Simulation summary

Q: What does GGA-PBEsol give for a neutral Li monovacancy (11-fold site) in Li2Sr2CTe [Pmn2_1] (24-atom cell)?
A: The largest shift of a host atom is 0.247 Å.

Task: estimate the RPBE result for MgZnO2(11-20) [R3m] (9.7 Å film).
Answer: electron affinity 3.31 eV